First-principles data

formula	system	method	remark	result
α-cristobalite SiO$_2$(101) surface with 4.9 single silanol groups per nm²	C atom (in a molecule with no bond to the surface; bonded to 2 H, O and C; one of 3 alike) of intact adsorbed Sb(OEt)3, coverage 0.61 per nm²	r²SCAN on r²SCAN+rVV10 geometries	-	atoms-in-molecules (AIM) charge on C in the ground state 0.46 e; CLS_max − CLS_min for C 1s over like atoms (initial state) 0.10 eV
monoclinic HfO$_2$(-111) hydroxylated to 2.3 bridged and 2.3 terminal OH groups/nm²	C atom (bonded to 3 H and Al) of intact adsorbed AlMeCl2, coverage 0.76 per nm²	r²SCAN on r²SCAN+rVV10 geometries	a bond of the surface opens	atoms-in-molecules (AIM) charge on C in the ground state -0.68 e; q$_{Bader}$(C) with the core hole (hole charge included) -1.35 e; change in adsorbate Bader electron population from the ground state to the core-hole state (overestimates electron transfer) 0.15
bare (0001) face of beta-Si$_3$N$_4$	C atom (bonded to H and 2 C) of intact adsorbed Pt(MeCp)Me3, coverage 0.67 per nm²	r²SCAN on r²SCAN+rVV10 geometries	the surface is metastable, as it has a lower form; partly dissociated, with a bond stretched by over 18%; at best metastable, as a reacted form is lower	atoms-in-molecules (AIM) charge on C in the ground state -0.06 e; q$_{Bader}$(C) with the core hole (hole charge included) -1.21 e; change in adsorbate Bader electron population from the ground state to the core-hole state (overestimates electron transfer) 0.19